Compound & Case & Method & Remark & Result \\
\hline
adlayer of Cp on Si-terminated HfSi(210) (axes b < c < a) & 2.14 nm² cell & r²SCAN+rVV10//rev-vdW-DF2 & not checked against measurements; a forced packing, past saturation & mean formation energy per adsorbate (4.7 per nm², against CH4(g) and H2(g)) 6.31 eV \\
C$_2$H$_5$ adsorbed on Co(0001) & 0.85 nm² cell & r²SCAN+rVV10//rev-vdW-DF2 & not checked against measurements & mean formation energy per adsorbate (1.2 per nm², against CH4(g) and H2(g)) 0.92 eV; mean formation energy per adsorbate (2.4 per nm², against CH4(g) and H2(g)) 1.03 eV; mean formation energy per adsorbate (3.5 per nm², against CH4(g) and H2(g)) 1.06 eV \\
NH$_2$ overlayer on θ-CuAl$_2$(001) with Al termination & 1.46 nm² cell & r²SCAN+rVV10//rev-vdW-DF2 & not checked against measurements; the surface itself rearranges; may be far too high, as forms that rebuild the surface were set aside & mean formation energy per adsorbate (13.0 per nm², against NH3(g) and H2(g)) -0.80 eV \\
Si adlayer on the Ru(10-15) surface & 1.35 nm² cell & r²SCAN+rVV10//rev-vdW-DF2 & at best metastable in rev-vdW-DF2 & mean formation energy per adsorbate (23.6 per nm², against SiH4(g) and H2(g)) -0.61 eV \\